Computed values

According to RPBE//rev-vdW-DF2, AlCl3 adsorbed on Al/Ni-terminated NiAl(110) precovered with 3.2 CH2CHCH2 per nm² (0.94 nm² cell) (remark: the same calculation in rev-vdW-DF2 missed its lab check on clean surfaces) has an adsorption energy (negative if bound) of -0.27 eV and a change in adsorption energy from the clean surface (positive if weaker) of 0.51 eV. At the r²SCAN+rVV10 level, SiH2(NHtBu)2 adsorbed on bare rutile TiO2(110) (coverage 0.65 per nm², intact) (remark: not checked against measurements; depends on the slab's thickness; at best metastable, as a reacted form is lower in r2SCAN+rVV10) shows an adsorption energy (negative if bound) of -2.03 eV. At the RPBE//rev-vdW-DF2 level, CH₃OH adsorbate on Ir(111) with a preadsorbed Me-amd density of 2.5 nm⁻² (1.61 nm² cell, Me-amd: N,N'-dimethylacetamidinate) (remark: the same calculation in rev-vdW-DF2 missed its lab check on clean surfaces) shows an adsorption energy (negative if bound) of -0.19 eV. At the RPBE-D3//r²SCAN+rVV10 level, pyrrole adsorbed on bare monoclinic ZrO2(-111) (coverage 0.75 per nm², intact) shows an adsorption energy (negative if bound) of -1.04 eV. According to ωB97M-V//r²SCAN+rVV10, GaMe3 adsorbed on fluorinated wurtzite ZnO(0001), with 5.6 bridging F per nm² (coverage 0.92 per nm², intact) (remark: not checked against measurements; the slab has an unscreened polarization field) has an adsorption energy (negative if bound) of -1.29 eV. According to optB88-vdW//rev-vdW-DF2, SiCl4 adsorbed on Ni/Si-terminated NiSi(111) precovered with 1.9 (Cp) per nm² (1.54 nm² cell) (remark: the same calculation in rev-vdW-DF2 missed its lab check on clean surfaces) has an adsorption energy (negative if bound) of -0.71 eV. According to r²SCAN+rVV10//rev-vdW-DF2, CHCCHCO adsorbed on Rh(100) (remark: the same calculation in rev-vdW-DF2 missed its lab check) has an adsorption energy (negative if bound) of -5.01 eV and a formation energy (against CH4(g), H2O(g) and H2(g)) of 4.48 eV. At the RPBE//rev-vdW-DF2 level, atomic Cl adsorbed on Si-terminated IrSi(011) (axes b < a < c) precovered with 19.1 Ir per nm² (1.57 nm² cell) (remark: the same calculation in rev-vdW-DF2 missed its lab check on clean surfaces) shows an adsorption energy (negative if bound) of -2.84 eV and a change in adsorption energy from the clean surface (positive if weaker) of 0.46 eV.